DFT results

* AuSn<sub>3</sub>As<sub>2</sub> (Immm): r2SCAN number of electrons in occupied 4s states per As atom 1.7, normalized first moment of the occupied As 4s projected density of states about E<sub>F</sub> -10.72 eV, number of electrons in occupied 4p states per As atom 3.6, normalized first moment of the occupied As 4p projected density of states about E<sub>F</sub> -3.19 eV
* Ca2Ru2O7 (Fd-3m): r2SCAN number of electrons in occupied 4d states per Ru atom 5.5, mean energy of the filled ruthenium 4d states measured from the valence band edge -4.74 eV, number of electrons in occupied 2p states per O atom 5.0, mean energy of the filled oxygen 2p states measured from the valence band edge -3.28 eV
* C4H14ClErO9 (C2/c): r2SCAN+rVV10 number of electrons in occupied 2p states per O atom 4.9, mean energy of the filled oxygen 2p states measured from the valence band edge -3.11 eV, number of electrons in occupied 3p states per Cl atom 5.6, mean energy of the filled chlorine 3p states measured from the valence band edge -0.37 eV
* SrLa<sub>2</sub>Mn<sub>6</sub>Ge<sub>6</sub> (I4/mmm): r2SCAN number of electrons in occupied 4s states per Ge atom 1.5, normalized first moment of the occupied Ge 4s projected density of states about E<sub>F</sub> -9.00 eV, number of electrons in occupied 4p states per Ge atom 3.4, normalized first moment of the occupied Ge 4p projected density of states about E<sub>F</sub> -2.91 eV
* Am<sub>6</sub>MoO<sub>12</sub> (R-3): r2SCAN number of electrons in occupied 2p states per O atom 4.7, normalized first moment of the occupied O 2p projected density of states about E<sub>F</sub> -4.42 eV
* Nb<sub>3</sub>W<sub>2</sub>Mo (Cmmm): r2SCAN number of electrons in occupied 4d states per Nb atom 4.2, normalized first moment of the occupied Nb 4d projected density of states about E<sub>F</sub> -2.12 eV, number of electrons in occupied 5d states per W atom 4.9, normalized first moment of the occupied W 5d projected density of states about E<sub>F</sub> -2.03 eV, number of electrons in occupied 4d states per Mo atom 5.3, normalized first moment of the occupied Mo 4d projected density of states about E<sub>F</sub> -1.95 eV
* KIn<sub>5</sub>I<sub>6</sub> (C2/m): r2SCAN+rVV10 number of electrons in occupied 3p states per K atom 6.0, mean energy of the filled potassium 3p states measured from the valence band edge -14.05 eV, number of electrons in occupied 5s states per In atom 1.9, mean energy of the filled indium 5s states measured from the valence band edge -3.25 eV, number of electrons in occupied 5p states per In atom 1.0, number of electrons in occupied 5p states per I atom 5.3
* C<sub>7</sub>H<sub>3</sub>N<sub>4</sub>I (P2<sub>1</sub>): r2SCAN+rVV10 number of electrons in occupied 5p states per I atom 4.8, mean energy of the filled iodine 5p states measured from the valence band edge -1.82 eV